Computed values

When antiparallel BL PtSe2 in the AbC AcB → AbC BaC sliding transition (stacking sequence read from the bottom up, capital letters denote anions) is calculated with r2SCAN+rVV10 (remark: not checked against measurements), the change in the electrostatic potential step (vacuum above minus below) is -161.2 mV, the switchable 2D polarization (half the magnitude of the change in the vertical dipole per area) is 0.714 pC/m, the interlayer binding energy is 20.21 meV/Å², the sliding barrier is 25.08 meV per unit cell, the sliding barrier per area is 2.130 meV/Å² and the peak interlayer shear stress is 510 MPa.

We ran RPBE + harmonic transition-state theory on rescaled r2SCAN geometries and vibrations on interstitial chlorine (Cl_i) diffusion in NiSi (#62) (at rest Cl takes a site of Si and pushes that atom out, in the slowest direction, along [100]) (remark: not checked against measurements; the small cell strains the interstitial, raising its energy; the small cell strains the saddle, raising its energy; one saddle of the network is mostly a move of host atoms, with an assumed prefactor; an unconverged hop may be higher; a lower path may have been missed; most of the impurity would be trapped at vacancies, so a measured diffusivity would be lower; reaching this path from the most stable site may cost more) and found that its log10 of the diffusivity in m²/s (100 °C) is -26.6, its log10 of the diffusivity in m²/s (400 °C) is -17.9, its log10 of the diffusivity in m²/s (800 °C) is -13.8, its activation energy of diffusion (Arrhenius slope at 400 °C) is 1.45 eV and its log10 of the diffusion prefactor D0 in m²/s (400 °C) is -7.0.

When a Ga atom (neighbours O at 1.85, 1.88 and 1.93 Å; H at 2.05 Å; nearest metal Ga at 3.09 Å; 1.83 Å from the defect) with the most spin in its sphere at an O vacancy holding one H (charge 0; as H on metal; the missing O was bonded to 3 Ga; nearest metals Ga at 1.8 Å, Ga at 2.2 Å, Ga at 2.2 Å, Ga at 3.0 Å and Ga at 3.2 Å) in a-Ga2O3 is calculated with LAK on r2SCAN geometries (remark: a learned potential made the glass; this form is never the stable one in HSE06), the net s spin on the atom (in its PAW sphere) is 0.210 electrons, the net p spin on the atom (in its PAW sphere) is 0.117 electrons and the net d spin on the atom (in its PAW sphere) is -0.007 electrons.

When gas-phase NH2⁺ formation via e⁻ + Ta(NH2)2 → Ta(NH2) + NH2⁺ + 2e⁻ is calculated with ωB97M-V//ωB97X-D3(BJ) (remark: not checked against measurements), the thermochemical threshold energy at 0 K is 15.49 eV.

We ran PBEsol (partly with r2SCAN force constants) + T-matrix and Boltzmann transport on beryllium on the gallium site in hexagonal GaN (1×10²⁰ cm⁻³ of defects in the -1 charge state, neglecting phonon-carrier scattering) (remark: the same calculation in r2SCAN missed its lab check on dopants that give free carriers) and found that its mean phonon-defect scattering rate from the mass change alone (1 THz) is 0.035 ns⁻¹, its mean phonon-defect scattering rate from the mass change alone (1.5 THz) is 0.17 ns⁻¹, its mean phonon-defect scattering rate from the mass change alone (2 THz) is 0.51 ns⁻¹, its mean phonon-defect scattering rate from the mass change alone (3 THz) is 2.3 ns⁻¹, its mean phonon-defect scattering rate from the mass change alone (4 THz) is 7.7 ns⁻¹ and its mean phonon-defect scattering rate from the mass change alone (6 THz) is 47 ns⁻¹.

When the CoSi2(001)/Pca2_1-HfO2(001)/CoSi2(001) junction in short circuit with Co termination of both electrodes (8 cation planes thick, fluorite-type CoSi2 strained to fit the film, abrupt single-domain model, polarization counted from cubic fluorite, at the interface that the polarization points toward) is calculated with r2SCAN+rVV10 (remark: not checked against measurements; the electrode is strained by up to 5.6%), the distance from the film's outermost cations to the electrode's first plane is 1.77 Å, the buckling of the electrode's first plane is 0.00 Å, the Bader charge of the nearer half of the electrode is -2.12 e/nm², the mean Bader charge of the film's outermost O is -1.27 e and the greatest height of the film's O beyond its outermost cations is 0.01 Å.

We ran r2SCAN-D4/SMD//B3LYP-D4 on the aqueous cleavage of the Si-N bond of Si(OH)3-N(SiH3)2 (a cluster model of silicon nitride) by NH2OH (by its O) (microsolvated by 3 extra waters, 1 mol/L etchant, associative route) (remark: this method missed its lab check; in ωB97M-V/SMD it lies below a neighboring minimum, so is no barrier from that side) and found that its Gibbs energy of the third transition state relative to the separated reactants (Si-N breaks, 25 °C) is 53.7 kJ/mol.

We ran r2SCAN + Landauer transport on the fcc Al Σ11 (113)[1-10] symmetric tilt GB with Ti at the boundary (substitutional (Al replaced), solute loading 7.56 atoms per nm²) (remark: this method missed its lab check on pure metals' clean boundaries; may not be converged) and found that its specific resistance added to the clean boundary's is 0.969 fΩ m², its specific resistance is 1.32 fΩ m², its mean electron reflection probability is 65.4 % and its Landauer conductance per area is 0.4973 ×10¹⁵ S/m².

We ran r2SCAN on a regular Si-Si bond near the interface of SiO2 on Si(001) under 1.5% biaxial compression (1.6 Å into the Si from interface 1, at a site bonded to 1 O + 3 Si, Fermi level at the VBM of Si) (remark: one site in one model; not checked against measurements) and found that its formation energy from the neutral site as built (charge 0) is 0.00 eV.

We ran HSE06 on interstitial Mo in anatase TiO2 (I41/amd) (remark: a lower state may be missing; an unsure finite-size correction; this method missed its lab check on levels) and found that its zero phonon line (hole capture at charge +5) is 1.85 eV, its relaxation energy (hole capture at charge +5) is 0.88 eV, its mean phonon energy (hole capture at charge +5) is 82 meV, its lower bound on the Huang Rhys factor (hole capture at charge +5) is 10.7, its classical barrier to nonradiative capture (hole capture at charge +5) is 0.26 eV and its emission peak if radiative (hole capture at charge +5) is 0.96 eV.

We ran ωB97M-V/SMD//B3LYP-D4 on the second transition state in the aqueous cleavage of the Al-O bond of [Al(OH)3-OSi(OH)3]⁻ (a cluster model of a silicate of Al) by HF2⁻ (3 further explicit waters, etchant at 1 mol/L, a path on which the metal first binds the new group; at this point: Al-F forms) (remark: continuum solvation is poor at so high a charge) and found that its Al-O Wiberg bond order (bond to the leaving group) is 0.55, its intrinsic atomic orbital charge on the central Al is 1.49 e, its intrinsic atomic orbital charge on the leaving O is -1.08 e and its Al-F Wiberg bond order (forming bond) is 0.14.

When the band of the antisymmetric Si-H stretch of SiH3 bonded to Ge (2 modes per cell) at the reacting site after the step SiH4(g) → SiH3* + H* (at the two atoms of one dimer (bare Ge and bare Ge)) on otherwise H-passivated Si(001)-(2×1) surface (lateral cell size 2.4 nm²) is calculated with rev-vdW-DF2 (remark: the product may have lower forms), the harmonic wavenumber (intensity-weighted mean) is 2149 cm-1.